r2SCAN gives Ni2RhCo7 (P3m1, No. 156) a DOS within ~0.2 eV of EF of 0.768 states/eV per atom, a spin polarisation of the electronic states near the Fermi level of -60.74 % and a largest single-site spin moment (m_max) of 1.972 Bohr magnetons. r2SCAN gives B2 cobalt monosilicide (-0.5% uniaxial strain parallel to [111]) a DOS within ~0.2 eV of EF of 0.457 states/eV per atom, a mean magnitude of the group velocity on the Fermi surface of 2.761 10⁵ m/s, a spin polarisation of the electronic states near the Fermi level of -61.39 %, a largest single-site spin moment (m_max) of 0.972 Bohr magnetons, a ΔE vs. the undeformed cell of -1.270 meV per atom and a uniaxial stress σ (positive in tension) of -1.421 GPa. r2SCAN predicts that MnCr2 (C2/m, No. 12) (under biaxial strain of +3% in the (010) plane, other dimensions fixed) has a DOS within ~0.2 eV of EF of 1.201 states/eV per atom, a ΔE vs. the undeformed cell of 39.91 meV per atom and an average in-plane normal stress (+ tensile, − compressive) of 18.03 GPa. HSE06+D3(BJ) gives 1T-ZrTe2 (P-3m1) (+2.4% shear strain between [11-20] and [1-100]) a DOS within ~0.2 eV of EF of 0.136 states/eV per atom.